First-principles data

compound & symmetry & system & theory & remark & result \\
\hline
silver zinc phosphate & P2$_1$/c & Ag self-interstitial & DD-RSH-CAM & - & transition level above valence band (+1/0) 4.85 eV; transition level below conduction band (+1/0) 1.17 eV; transition level above valence band (0/-1) 4.93 eV; transition level below conduction band (0/-1) 1.08 eV \\
AuOF & R$\bar{3}$ & Tm dopant on an Au site & r2SCAN with HSE06 band edges & 4f levels left out & transition level above valence band (+1/0) 0.84 eV; transition level below conduction band (+1/0) 2.39 eV \\
BaZn$_2$(PO$_4$)$_2$ & P2$_1$/c & Li dopant on a Zn site, 4e site (0.43, 0.07, 0.71) & HSE06 & further charges may be stable & transition level above valence band (0/-1) 1.03 eV; transition level below conduction band (0/-1) 5.09 eV \\
monoclinic zinc diarsenide & - & vacant As site, 4e site (0.39, 0.58, 0.72) & DD-RSH-CAM & further charges may be stable & transition level above valence band (+1/0) 0.47 eV; transition level below conduction band (+1/0) 0.46 eV \\
fluorite calcium fluoride & - & H interstitial paired with a La dopant on a Ca site & HSE06 & the host may rearrange around La_Ca–H_i(-1) & transition level above valence band (0/-1) 8.90 eV; transition level below conduction band (0/-1) 0.55 eV \\
Sn2O(CN2) & Pccn & Sn on N's site & r2SCAN with HSE06 band edges & - & transition level above valence band (+3/+1) 0.58 eV; transition level below conduction band (+3/+1) 1.41 eV; transition level above valence band (+1/0) 1.10 eV; transition level below conduction band (+1/0) 0.89 eV; transition level above valence band (0/-1) 1.10 eV; transition level below conduction band (0/-1) 0.89 eV \\
zirconium tin selenide Zr$_3$Sn$_2$Se$_8$ & C2/m & vacant Se site, site multiplicity 4, Wyckoff letter i, coordinates 0.38, 0, 0.56 & DD-RSH-CAM & further charges may be stable & transition level above valence band (+2/+1) 0.85 eV; transition level below conduction band (+2/+1) 0.00 eV; transition level above valence band (+1/0) 0.85 eV; transition level below conduction band (+1/0) 0.00 eV \\
β-silicon nitride & - & vacant N site paired with a C dopant on a Si site & HSE06 & C_Si–v_N(-3) can rearrange into a lower defect; C_Si–v_N can rearrange into a lower defect & transition level above valence band (-2/-3) 4.76 eV; transition level below conduction band (-2/-3) 1.01 eV \\
rubidium gallium chromium oxide RbGaCr$_2$O$_8$ & C2/m & H interstitial & r2SCAN with HSE06 band edges & - & transition level above valence band (+1/0) 2.24 eV; transition level below conduction band (+1/0) 1.52 eV; transition level above valence band (0/-1) 3.34 eV; transition level below conduction band (0/-1) 0.42 eV \\
Ag2SnSe3 & Imm2 & Ag vacancy & r2SCAN+rVV10 with HSE06 band edges & - & transition level above valence band (0/-1) 0.08 eV; transition level below conduction band (0/-1) 0.03 eV \\
Hg$_3$Se$_2$Cl$_2$ & I2$_1$3 & Hg-on-Se antisite & HSE06 & - & transition level above valence band (+2/0) 1.77 eV; transition level below conduction band (+2/0) 1.12 eV; transition level above valence band (0/-2) 2.78 eV; transition level below conduction band (0/-2) 0.11 eV \\
BaGa2Se4 & Cccm & Se on Ga's site & HSE06 & further charges may be stable & transition level above valence band (+3/+1) 0.10 eV; transition level below conduction band (+3/+1) 2.71 eV; transition level above valence band (+1/0) 1.12 eV; transition level below conduction band (+1/0) 1.70 eV; transition level above valence band (0/-1) 1.47 eV; transition level below conduction band (0/-1) 1.35 eV \\
Ba2Si & Pnma & Na on Ba's site, site 4c at 0.15 0.25 0.58 & HSE06 & - & transition level above valence band (0/-1) 0.00 eV; transition level below conduction band (0/-1) 0.30 eV \\
monoclinic AlNbO4 & C2/m & Nb on Al's site & DD-RSH-CAM & - & transition level above valence band (+2/+1) 4.30 eV; transition level below conduction band (+2/+1) 1.93 eV; transition level above valence band (+1/0) 4.70 eV; transition level below conduction band (+1/0) 1.53 eV; transition level above valence band (0/-1) 5.11 eV; transition level below conduction band (0/-1) 1.12 eV \\
potassium erbium oxide KErO$_2$ & R$\bar{3}$m & vacant Er site & HSE06 & 4f levels left out & transition level above valence band (-2/-3) 1.75 eV; transition level below conduction band (-2/-3) 3.89 eV \\
epsilon-indium sulfide & - & vacant S site & HSE06 & - & transition level above valence band (+2/+1) 1.37 eV; transition level below conduction band (+2/+1) 0.02 eV; transition level above valence band (+1/0) 1.39 eV; transition level below conduction band (+1/0) 0.00 eV \\
In$_4$As$_3$P & P$\bar{4}$3m & O dopant on a P site & DD-RSH-CAM & - & transition level above valence band (+1/0) 0.71 eV; transition level below conduction band (+1/0) 0.00 eV \\
zinc-blende AlAs & F-43m & As vacancy & HSE06 & - & transition level above valence band (+2/+1) 0.26 eV; transition level below conduction band (+2/+1) 1.84 eV; transition level above valence band (+1/0) 1.45 eV; transition level below conduction band (+1/0) 0.64 eV; transition level above valence band (0/-1) 1.47 eV; transition level below conduction band (0/-1) 0.62 eV \\
Sr$_6$SeS$_5$ & C2/m & F dopant on a S site, Wyckoff site 4h, x = 0, y = 0.17, z = 0.5 & HSE06 & - & transition level above valence band (+1/0) 3.30 eV; transition level below conduction band (+1/0) 0.05 eV \\
HfO2 & Pca21 & interstitial Ni & r2SCAN with HSE06 band edges & further charges may be stable & transition level above valence band (+1/0) 3.93 eV; transition level below conduction band (+1/0) 2.16 eV; transition level above valence band (0/-2) 4.85 eV; transition level below conduction band (0/-2) 1.23 eV \\
Na4GeO4 & P-1 & C on O's site, site 2i at 0.35 0.85 0.93 & HSE06 & - & transition level above valence band (+4/+3) 0.99 eV; transition level below conduction band (+4/+3) 3.67 eV; transition level above valence band (+1/0) 2.79 eV; transition level below conduction band (+1/0) 1.87 eV; transition level above valence band (0/-1) 3.99 eV; transition level below conduction band (0/-1) 0.66 eV \\
tetragonal YNbO4 & I41/a & interstitial Nb & DD-RSH-CAM & - & transition level above valence band (+5/+3) 3.49 eV; transition level below conduction band (+5/+3) 3.14 eV; transition level above valence band (+3/+2) 3.91 eV; transition level below conduction band (+3/+2) 2.73 eV; transition level above valence band (+2/+1) 4.11 eV; transition level below conduction band (+2/+1) 2.52 eV \\
BiGeTe$_3$ & P$\bar{3}$1m & Sb dopant on a Te site & r2SCAN+rVV10 with HSE06 band edges & - & transition level above valence band (+1/0) 0.01 eV; transition level below conduction band (+1/0) 0.74 eV; transition level above valence band (0/-1) 0.01 eV; transition level below conduction band (0/-1) 0.74 eV \\
strontium magnesium fluoride & Cmc2$_1$ & Sc dopant on a Mg site & r2SCAN with HSE06 band edges & - & transition level above valence band (+1/0) 8.05 eV; transition level below conduction band (+1/0) 1.08 eV; transition level above valence band (0/-1) 8.68 eV; transition level below conduction band (0/-1) 0.44 eV \\